Calculated properties

DFT (PBE) gives the (100) surface plane of Be1 Li1 P1 (space group No. 129) (t$_{film}$ = 5.4 Å) a surface energy γ of 0.8 J m-2.